First-principles data

With HSE06 (partly with r²SCAN force constants) + T-matrix and Boltzmann transport, we obtain for a La-on-Ga substitution ($\mathrm{La_{Ga}}$) in ZnInGaO$_4$ (zinc indium gallium oxide) in R3m (ordered structure, neutral charge state, defect concentration 1×10²⁰ cm⁻³) (remark: the same calculation in r2SCAN missed its lab check; the real, disordered material conducts heat much less well) a mean defect scattering rate of 0.5 THz phonons of 0.020 ns⁻¹ and a mean defect scattering rate of 1.5 THz phonons of 6.0 ns⁻¹.
Calculations on a Sb-on-Mg substitution ($\mathrm{Sb_{Mg}}$) in MgO (magnesium oxide) (N$_{defect}$ = 1e20 cm^-3, charge state -1, free-carrier scattering omitted) with PBEsol (partly with r²SCAN force constants) + T-matrix and Boltzmann transport (remark: the same calculation in r2SCAN missed its lab check on dopants that give free carriers; the defect's scattering is probably a little low) yield a mean defect scattering rate of 2 THz phonons of 780 ns⁻¹, a mean defect scattering rate of 3 THz phonons of 400 ns⁻¹, a mean defect scattering rate of 4 THz phonons of 410 ns⁻¹, a mean defect scattering rate of 6 THz phonons of 340 ns⁻¹, a mean defect scattering rate of 8 THz phonons of 240 ns⁻¹ and a mean defect scattering rate of 12 THz phonons of 280 ns⁻¹.
Calculations on a Re-on-C substitution ($\mathrm{Re_{C}}$) in 4H-SiC (4H polytype, C k site, charge state +3, Re relaxed off-site, free-carrier scattering neglected, defect concentration 1×10²⁰ cm⁻³) with PBEsol (partly with r²SCAN force constants) + T-matrix and Boltzmann transport (remark: the same calculation in r2SCAN missed its lab check on dopants that give free carriers; the defect's scattering is probably a little low; from a small supercell, whose images affect the defect strongly) yield a mean defect scattering rate of 2 THz phonons of 7.7 ns⁻¹, a mean defect scattering rate of 3 THz phonons of 410 ns⁻¹, a mean defect scattering rate of 4 THz phonons of 420 ns⁻¹, a mean defect scattering rate of 6 THz phonons of 140 ns⁻¹, a mean defect scattering rate of 8 THz phonons of 180 ns⁻¹ and a mean defect scattering rate of 12 THz phonons of 230 ns⁻¹.
With r²SCAN + T-matrix and Boltzmann transport, we obtain for a Sr-on-Zn substitution ($\mathrm{Sr_{Zn}}$) in ZnO (zinc oxide) (neutral point defects, number density 1·10²⁰ cm⁻³) (remark: this method missed its lab check; the longest shear waves are probably too slow) a mean defect scattering rate of 0.5 THz phonons of 0.13 ns⁻¹ and a mean defect scattering rate of 1 THz phonons of 2.5 ns⁻¹.
Calculations on a Na-on-B substitution ($\mathrm{Na_{B}}$) in cubic BAs (charge state -2, off-site Na (interstitial–vacancy-like), free-carrier scattering neglected, defect concentration 1×10²⁰ cm⁻³) with HSE06 (partly with r²SCAN force constants) + T-matrix and Boltzmann transport (remark: the same calculation in r2SCAN missed its lab check on dopants that give free carriers; from a small supercell, whose images affect the defect strongly; rough, as a distortion around the defect is nearly unstable) yield a mean defect scattering rate of 1.5 THz phonons of 2.6 ns⁻¹, a mean defect scattering rate of 2 THz phonons of 62 ns⁻¹, a mean defect scattering rate of 3 THz phonons of 87 ns⁻¹, a mean defect scattering rate of 4 THz phonons of 140 ns⁻¹, a mean defect scattering rate of 6 THz phonons of 100 ns⁻¹ and a mean defect scattering rate of 8 THz phonons of 99 ns⁻¹.
With r²SCAN + T-matrix and Boltzmann transport, we obtain for a Sr-on-In substitution ($\mathrm{Sr_{In}}$) in InP (indium phosphide) (N$_{defect}$ = 1e20 cm^-3, charge state -1, free-carrier scattering omitted) (remark: this method missed its lab check on dopants that give free carriers; the defect's scattering is probably a little low) a mean defect scattering rate of 0.5 THz phonons of 0.30 ns⁻¹, a mean defect scattering rate of 1 THz phonons of 18 ns⁻¹, a mean defect scattering rate of 1.5 THz phonons of 89 ns⁻¹, a mean defect scattering rate of 2 THz phonons of 63 ns⁻¹ and a mean defect scattering rate of 3 THz phonons of 34 ns⁻¹.
Calculations on Fe at an interstitial site ($\mathrm{Fe_{i}}$) in beta-Ga$_2$O$_3$ (charge state +3, 5 unpaired electrons, free-carrier scattering neglected, defect concentration 1 × 10²⁰ cm⁻³) with PBEsol (partly with r²SCAN force constants) + T-matrix and Boltzmann transport (remark: the same calculation in r2SCAN missed its lab check on dopants that give free carriers; the defect's scattering is probably a little low; leaves out scattering by the defect's spin or reorientation; the longest shear waves are probably too slow; rough, as a distortion around the defect is nearly unstable) yield a mean defect scattering rate of 1 THz phonons of 3.1 ns⁻¹.
Calculations on a Ge-on-Zn substitution ($\mathrm{Ge_{Zn}}$) in ZnSe (zinc selenide) (neutral point defects, number density 1·10²⁰ cm⁻³) with HSE06 (partly with r²SCAN force constants) + T-matrix and Boltzmann transport (remark: the same calculation in r2SCAN missed its lab check; from a small supercell, whose images affect the defect strongly) yield a mean defect scattering rate of 0.5 THz phonons of 0.84 ns⁻¹, a mean defect scattering rate of 1 THz phonons of 78 ns⁻¹, a mean defect scattering rate of 1.5 THz phonons of 80 ns⁻¹, a mean defect scattering rate of 2 THz phonons of 47 ns⁻¹ and a mean defect scattering rate of 3 THz phonons of 27 ns⁻¹.